Crystal, Symmetry, Method, Unscreened plasma energy of free electrons [eV], Least unscreened plasma energy over polarisations [eV], Plasmonic quality −ε1/ε2 at 633 nm, Sunlight absorbed by an opaque piece [%], Daylight through a 10 nm film [%], Width of hyperbolic range [eV]
orthorhombic Pd2AgAs, Cmcm, r²SCAN, 4.35, 3.83, 0.22, 40, 30, 0.00